[r2SCAN+rVV10//rev-vdW-DF2] the reaction Ti(CH3)2Cp2(g) + 1/3 Si3H8(g) → TiSi(s) + 16/7 CpH(g) + 4/3 H2(g) + 4/7 CH4(g) (remark: this method missed its lab check, putting depositions too far uphill): ΔE_elec of reaction = 0.82 eV, Gibbs reaction energy at 200 °C, all gases at 1 bar each = -1.07 eV, Gibbs reaction energy at 300 °C, all gases at 1 bar each = -1.43 eV, Gibbs reaction energy at 400 °C, all gases at 1 bar each = -1.79 eV
[HSE06] wurtzite AlN, Ca_Al-Zn_Al associate, charge +1, spin 3/2, about Cs symmetry, nucleus: N with 2 Al at 1.86 Å, 1 Zn at 2.07 Å and 1 Ca at 2.19 Å, 3.74 Å from the atom with the most spin (remark: a state with opposed spins is lower; the ground state is unsure): ¹⁴N Fermi contact hyperfine constant = 6.52 MHz, dipolar hyperfine coupling T of ¹⁴N (A∥ = A_iso + 2T) = 10.7 MHz, ¹⁴N quadrupole coupling constant e²qQ/h = 5.53 MHz, η = 0.11, spin density integrated over the atom's Voronoi cell = 0.698 electrons, s-projected spin magnetization within the atom's PAW sphere = 0.016 electrons